Computed values

Crystal	Space group	Theory	Formation energy per atom [eV atom⁻¹]
intermetallic CoAl6	#63	r²SCAN+rVV10	-0.16